First-principles data

KAuCl4 (potassium tetrachloroaurate) (P21/c, #14), uniaxially strained by +2.4% along [010], zero transverse strain by HSE06@PBE -> calculated band gap 2.8 eV
Pt$_{3}$PdGe$_{4}$ (Pm), constrained to the Pt$_{3}$NiGe$_{4}$ lattice by PBEsol -> DOS near E$_{F}$ (about ±0.2 eV) 0.247 states/eV per atom, Voigt–Reuss–Hill shear modulus 69.53 GPa, E$_{Hill}$ 186.7 GPa, Poisson's ratio (Voigt–Reuss–Hill average) 0.343, aggregate compressional wave velocity V$_{P}$ 4.694 km s⁻¹, isotropic aggregate V$_{S}$ 2.295 km s⁻¹
Cd$_{3}$Y$_{3}$AgCuZn (P$\bar{6}$) by mBEEF (remark: doubtful: it includes the strain energy of another functional's geometry) -> formation energy per atom -0.4 eV atom⁻¹
NaLuTe$_{2}$ (P3m1), P3m1 ordered phase, 25% dissimilar pairs by r2SCAN -> calculated band gap 0.0 eV